DFT results

Within GGA-PBEsol, N substituting for C in 2H-SiC (space group P63mc) (1 in 18) is found to have a lattice parameter a of 3.079 Å, a unit cell dimension c of 5.026 Å, a mean distance between the dopant and its 4 nearest neighbours of 1.908 Å and a change in average atomic volume of -0.405 %.